Computed values

When TaNbW₂ in Fm3̄m is calculated with HISS, the density of states within about 0.2 eV of the Fermi level is 0.689 states/eV per atom and the mean Fermi velocity is 7.072 10⁵ m/s. When Ga₄As₃Bi in P4̄3m is calculated with GAM, the energy of formation is -0.17 eV per atom.